Calculated properties

Q: What does DFT-r2SCAN give for As incorporated on the O sublattice (As_{O}) in tetragonal hafnium oxide (HfO₂) in P4₂/nmc?
A: The distance between As and its nearest neighbor Hf in the -1 charge state is 2.44 Å and the As dopant offset from the lattice site at q = -1 is 0.41 Å.